[r2SCAN+rVV10] Mg2HgZnSe4 (I-42m), at 300 K: median mean free path of heat-carrying phonons = 20 nm, median v_g (heat carriers) = 1.7 km s⁻¹, τ_median of heat-conducting phonons = 16 ps